- reaction Ti(CH3)2Cp2* → Ti(CH2)(CH3)Cp2* + H* on Si-terminated C54-TiSi2(111) precovered with 8.8 Si per nm², 1.82 nm² cell: harmonic transition-state theory on rev-vdW-DF2 (remark: this method missed its lab check on clean surfaces' barriers; the search may have missed a lower arrangement of the layer; only an estimate, as no saddle converged; may be too fast, as any rise to the separated fragments isn't counted) log10 of the reaction probability per collision from the gas (300 °C) -4.1
- cubic diamond (C), substitutional boron dopant next to a substitutional sulfur dopant, charge 0, spin 1/2, about Cs symmetry, nucleus: C with 3 C at 1.52 to 1.54 Å and 1 B at 1.55 Å, 2.53 Å from the atom with the most spin: PBEsol on HSE06 geometries isotropic ¹³C hyperfine coupling a 18.3 MHz, axial ¹³C hyperfine coupling b (A∥ = a + 2b) 1.29 MHz, net spin on the atom (in its Voronoi cell) 0.023 electrons
- Mg on Ga's site near the interface of amorphous SiO2 on amorphous InGaZnO4, 2.7 Å into the amorphous InGaZnO4 from interface 1: r2SCAN (remark: one site in one model; shallow levels aren't counted) stable charge with the Fermi level at the VBM of amorphous InGaZnO4 1 e, stable charge with the Fermi level at the CBM of amorphous InGaZnO4 -1 e
- bare Ru(0001) surface, loss peak (mostly the rock of CH3 bonded to N) in the infrared difference spectrum (after less before, reacting groups only, field normal to the surface, 20 cm-1 line width) of the step NMe2* → MeN=CH2* + H* (earlier: NMe2 is adsorbed alone), 1.0 nm² cell: r2SCAN+rVV10 (remark: such values missed their lab check in r2SCAN+rVV10; the product may have lower forms) harmonic wavenumber 1207 cm-1
- monoclinic ZrO2 (space group P21/c), Cl on O's site next to Si on Zr's site, charge +1, on the O site with 3 Zr at 2.05 to 2.16 Å, atom: Cl with 1 Si at 2.32 Å, 2 Zr at 2.52 to 2.54 Å and 7 O at 2.71 to 2.96 Å, part of the defect: HSE06 ΔSCF on r2SCAN geometries (remark: such values missed their lab check, which had only other elements) core-level Cl 2p binding-energy shift (relative to Cl on O's site at charge +1) -0.31 eV
- one cadmium atom on an unsupported 1H-WS2 monolayer with two neighbouring columns of sulfur removed, where it lands, in a periodic sheet of 77 atoms: HSE06+rVV10 on r2SCAN+rVV10 geometries highest filled level relative to the vacuum (on the atom's side) -5.48 eV, lowest empty level relative to the vacuum (on the atom's side) -4.43 eV
- amorphous In2O3, In atom (bonded to 6 O; 2.26 Å from the defect) at an O vacancy (charge +2; the missing O was bonded to 3 In; nearest metals In at 2.2 Å, In at 2.3 Å, In at 2.4 Å, In at 3.1 Å and In at 3.2 Å): r2SCAN (remark: not checked against measurements; a learned potential made the glass; without the cell's charged background, about 0.2 eV higher per unit of positive charge; with the core hole its sign may differ) initial-state In 1s binding-energy shift (relative to its element's mean in the defect-free film) 0.22 eV, initial-state In 1s binding-energy shift (relative to the same atom without the defect) -0.02 eV
- reaction Al(CH3CH(CH2)CH3)2(Cp)* → Al(CH3CH(CH2)CH3)2* + (Cp)* on Al/Cu-terminated η2-CuAl(001) (axes b < c < a): harmonic transition-state theory on rev-vdW-DF2 (remark: this method missed its lab check on barriers) log10 of the backward rate constant in s⁻¹ (300 °C, per site at unit coverages) 7.1, log10 of the reaction probability per collision from the gas (300 °C) 0.0